First-principles data

## molybdenum mononitride (Pnma, #62), bromine trapped by the nitrogen vacancy, Br coordinated by 6 Mo and 8 N
r2SCAN results
minimum Br-Mo distance: 2.38 angstrom
minimum Br-N distance: 2.85 angstrom
d(Br–V_N) with the vacancy at the nearest ideal N site: 0.10 angstrom